Computed values

Compound; System; Functional; Remark; Result
a-InGaZnO₄ (6.9 OH/nm²); "Zr atom (in C4H12N2Zr; bonded to 2 N, and to 3 O of the surface) of the adsorbed product of the step O-H* + O-Zr(NMe2)3* → (O)2Zr(NMe2)2* + HNMe2 (earlier: Zr(NMe2)4 binds at O-H and loses NMe2 as HNMe2), adsorbate coverage of 0.86 per nm²"; HSE06 ΔSCF on r2SCAN+rVV10 geometries; "not checked against measurements; one small patch, and a learned potential made the glass; the surface is metastable, as it has a lower form; the product may have lower forms; less sure for a transition metal in a compound"; CLS of Zr 3d5/2 relative to Zr coordinated to 4 N in Zr(NMe2)4 vapour 0.16 eV
hydroxylated monoclinic ZrO2(-111), with 4.5 bridging OH per nm²; "surface Zr atom (bonded to 6 O, and to N of the adsorbate; 1.3 Å below the adsorbate-free surface's top heavy atom) beside intact adsorbed SiH(NMe2)3, coverage 0.75 per nm²"; r2SCAN ΔSCF on r2SCAN+rVV10 geometries; "its lab check passed, but had no case like this; a bond of the surface opens; less sure for a transition metal in a compound"; "Zr 3d5/2 relative binding energy (substrate line set to zero) 0.19 eV; initial-state contribution to the substrate-referenced zirconium 3d5/2 binding-energy shift 0.22 eV; relaxation contribution to the Zr 3d5/2 chemical shift with respect to the substrate peak -0.03 eV"
clean (100) surface of TiN; "Zr atom (in C9H17N2Zr; bonded to 2 N and 5 C, and to N of the surface) of the adsorbed product of the step ZrCp(NMe2)3 → Zr(C5H5)(NMe2)2* + NMe2*, adsorbate coverage of 0.86 per nm²"; r2SCAN ΔSCF on r2SCAN+rVV10 geometries; "not checked against measurements; the program warned about the relaxation's electronic state; the product may have lower forms; less sure for a transition metal in a compound"; "core-level Zr 3d5/2 binding-energy shift (relative to Zr bonded to 3 N and 5 C in gaseous ZrCp(NMe2)3, after adding the adsorbate-free surface's work function) -2.71 eV; initial-state part of the Zr 3d5/2 shift (relative to Zr bonded to 3 N and 5 C in gaseous ZrCp(NMe2)3, after adding the adsorbate-free surface's work function) 0.26 eV; final-state (screening) part of the Zr 3d5/2 shift (relative to Zr bonded to 3 N and 5 C in gaseous ZrCp(NMe2)3, after adding the adsorbate-free surface's work function) -2.97 eV"
amorphous SiO2 with 4.1 F per nm²; Zr atom (bonded to 4 Cl, and to F of the surface) of intact adsorbed ZrCl4, coverage 0.69 per nm²; r2SCAN ΔSCF on r2SCAN+rVV10 geometries; "not checked against measurements; one small patch, and a learned potential made the glass; the surface is metastable, as it has a lower form; less sure for a transition metal in a compound"; "XPS chemical shift of Zr 3d5/2 vs. Zr bonded to 4 Cl in ZrCl₄(g) -0.66 eV; initial-state contribution to the zirconium 3d5/2 chemical shift from zirconium with 4 bonded chlorine neighbours in ZrCl₄ vapour 0.05 eV; final-state contribution to the Zr 3d5/2 core-level shift relative to Zr bonded to 4 Cl in gas-phase ZrCl₄ -0.71 eV"